We ran HSE06@PBE on the (311) surface of cubic SrF2 in Fm-3m (8.8 Å film) and found that its valence band maximum below the vacuum level is 8.33 eV. When SrF2 (Fm-3m) is measured, the ionisation energy is 10.96 eV (printed as work function, counted from valence band top).